Calculated properties

r2SCAN+rVV10 predicts that the etch step (*C)2(*CH)CH + HF(g) → (*C)2CHF + *CH2 (HF breaking the C-C dimer bond) on diamond(100)(2×1) with a single H on every dimer atom (1.01 nm² surface cell) (remark: charges from the smooth valence density) has a net atomic charge of the reacting F in the TS from Bader analysis of -0.76 e and a net atomic charge of the reacting H in the TS from Bader analysis of 0.18 e. r2SCAN+rVV10 gives the ligand transfer F* + SiCl4 → Cl* + SiFCl3, which hands Cl to a top Ga atom (originally bonded to 5 F; already with 1 Cl in place of as many F) on GaF<sub>3</sub>(01-12) slab at its fivefold-coordinated site (2.01 nm² surface cell) (remark: other bonds change too; the saddle covers only a later part of the step) a TS Bader partial charge on the reacting F atom of -0.86 e, a TS Bader partial charge on the reacting Si atom of 3.02 e and a TS Bader partial charge on the reacting Cl atom of -0.60 e. r2SCAN+rVV10 gives the etch step (*F)(*O)2(*OH)GaF2 → the surface without it + GaF3(g) (GaF3 leaving; once the site has reacted with 3 HF) on clean (010)-oriented β-Ga<sub>2</sub>O<sub>3</sub> surface (1.37 nm² surface cell) (remark: it's only for a move to another site; the saddle may be that of another motion; the surface is metastable, as it has a lower form; charges from the smooth valence density) a net atomic charge of the reacting F in the TS from Bader analysis of -0.74 e.